DFT results

We ran DD-r2SCAN on Be on Ga's site next to a vacancy of As in CuAu-I ordered InGaAs2 (P-4m2) (an ordered alloy, in its lowest form at each charge) (remark: one charge would lose its carrier to a band; not checked against measurements) and found that its (2+/0) thermodynamic transition level above the valence band edge is -0.04 eV, its pressure coefficient of the energy separation from the VBM up to the (+2/0) level is -106 meV/GPa and its pressure derivative of the (+2/0) level depth below the conduction-band minimum is 205 meV/GPa. When aqueous [Ce(C3H6NO3)(H2O)6]²⁺ (capped square antiprismatic, doublet, ligand bound by 1 alcohol OH, 1 amine N and 1 carboxyl O, protonated at coordinated alcohol O; ligand, in any protonation state: L-serinate) is calculated with ωB97M-V/SMD//B3LYP-D4 with no outer waters, the HOMO energy is -8.948 eV, the lowest unoccupied molecular orbital (LUMO) energy (state may be diffuse) is 0.247 eV, the gas-to-solution transfer energy (continuum solvent model) is -1027.5 kJ/mol and the μ about the COM is 25.76 D. When an In atom (neighbours O at 2.05, 2.11, 2.12, 2.20 and 2.33 Å; nearest metal Zn at 3.03 Å; 2.74 Å from the defect) at interstitial H (charge +1; as a hydroxyl; nearest metals In at 2.6 Å, In at 2.6 Å, In at 2.7 Å, Zn at 2.8 Å and Zn at 2.9 Å) in amorphous InZnO_x (In/Zn = 2/1) is calculated with r2SCAN ΔSCF (remark: not checked against measurements; a learned potential made the glass; without the cell's charged background, about 0.2 eV higher per unit of positive charge), the ΔBE(In 3d) relative to the In mean in the defect-free film is 0.33 eV. We ran r2SCAN on r2SCAN+rVV10 geometries on a surface N atom (bonded to 3 Si; 2.0 Å below the adsorbate-free surface's top heavy atom; N-Si 1.72 to 1.75 Å) beside reacted InMe3 (split into CH3In (on N) and 2 × CH3 (on Si)) on bare (101̄0) face of beta-Si₃N₄ (adsorption density 0.76 nm⁻²) (remark: other products may be lower) and found that its Q_Bader of N (ground state) is -2.33 e and its q_Bader(N) with the core hole (hole charge included) is -1.74 e. When AlH(CH₃) adsorbate on Al/Sc-terminated Al₃Sc(111) with a preadsorbed Me-amd density of 2.5 nm⁻² (2.03 nm² cell, Me-amd: N,N'-dimethylacetamidinate) is calculated with optB88-vdW//rev-vdW-DF2 (remark: the same calculation in rev-vdW-DF2 missed its lab check on clean surfaces), the ΔEf vs. Al(s) and CH₄(g) is -0.34 eV. We ran rev-vdW-DF2 on CH₂CH(O)CCH adsorbed on the Rh(100) surface and found that its shortest C–Rh bond length between adsorbate and surface is 1.99 angstrom, its shortest O–Rh bond length between adsorbate and surface is 2.08 angstrom, its d_max(C-H) within the adsorbate is 1.11 angstrom, its longest C-C bond length in the adsorbate is 1.53 angstrom and its d(C–O) in the adsorbate is 1.46 angstrom. We ran rev-vdW-DF2 on Al(CH3)2I adsorbed on Al/Cu-terminated η2-CuAl(001) (axes b < c < a) (remark: this method missed its lab check) and found that its surface binding energy of the adsorbate, Eb (negative if bound) is -1.74 eV and its formation energy referenced to solid Al and gas-phase CH₄, HI and H₂ is -1.47 eV. We ran one-shot HSE06 on r2SCAN+rVV10 orbitals and geometries on a free-standing HfO₂ slab (parent phase: polar orthorhombic Pca21, orientation: (101), cation layers: 8) (P ∥ c, 3 H₂O(ads) per face, 36 Å² cell) (remark: not checked against measurements; includes the effect of the field from its faces' net charge; it may have no barrier to the lower form; only metastable) and found that its surface excess energy per unit area relative to the parent crystal and gaseous H₂O at 0 K, averaged over both sides is 0.115 J/m2 and its E_rel w.r.t. monoclinic P21/c bulk and H₂O(g) at 0 K is 104.4 meV per cation.